formula, symmetry, case, theory, remark, result
Ni₂PdPtSiGe₃, #6, -, MACE-MPA-0 (machine-learned potential), -, enthalpy of formation -0.4 eV per atom
BiSbSeTe₂, #160, "sheet, 1L nanosheet", PBE+D3(BJ), doubtful, electron affinity (EA) 4.6 eV
(001) BiSb surface, #13, film thickness 9.6 Å, DFT-PBEsol, -, work function Φ 4.3 eV
orthorhombic PdGe, -, -, PET-OMAD-S (machine-learned potential), -, enthalpy of formation -0.5 eV per atom
NiPtPdAu, Cm, -, revPBE, -, magnetization M 0.3 μ_B/atom
(110) BaLi₄N₂ surface, #141, film thickness 6.8 Å, PBE+D4, -, work function Φ 2.7 eV
Cd₃TeS₂, #36, -, DFT-PBEsol, -, computed band-gap energy 0.9 eV
rock-salt ZrN, #225, "Nb on the Zr site, 1 out of 16", DFT-PBEsol, -, substitutional energy 1.5 eV
Al₅In₂As₇, #119, "neutral As vacancy (site 2 of 4), simulation box of 28 atoms", DFT (LDA), doubtful, total spin magnetic moment of the cell 0.000 Bohr magnetons; largest single-site spin moment (m_max) 0.000 Bohr magnetons
GaTe, -, sheet, vdW-DF-cx, -, VBM depth below vacuum 5.3 eV
MnFe2Pt2Ni7, Pmm2, "Cu substituting for Fe (next to 12 Ni), 25% Cu", DFT-PBE, -, density of electronic states g(E) within roughly 0.4 eV on either side of the Fermi level 0.891 states/eV per atom; spin polarization around the Fermi energy -36.95 %; total spin magnetic moment of the cell 25.51 Bohr magnetons; largest single-site spin moment (m_max) 3.430 Bohr magnetons
(010) PtK₂S₂ surface, #71, film thickness 13.7 Å, DFT (LDA), -, average nearest-neighbor distance 2.614 angstrom; extent of the slab's atomic coordinates along the surface normal 12.91 angstrom; closest atom–atom distance 2.341 angstrom
Ge₃C, #156, "neutral Ge vacancy (site 6 of 6), 32-atom host supercell, Ge-rich regime", PET-OMAD-S (machine-learned potential), doubtful: a label or description may not fit the structure that was computed, defect formation enthalpy ΔHf 0.1 eV
Sn₂CdPb₃Te₆, #65, -, DFT (LDA), -, density of electronic states g(E) within roughly 0.4 eV on either side of the Fermi level 0.123 states/eV per atom
(001) ThGe₂ surface, #63, film thickness 4.0 Å, DFT (r2SCAN), -, average nearest-neighbor distance 2.676 angstrom; extent of the slab's atomic coordinates along the surface normal 2.355 angstrom; closest atom–atom distance 2.461 angstrom
CdSnO3, Pnma, "(001) surface, 11.1 Å film", DFT-PBE, -, surface energy σ 1.0 J m-2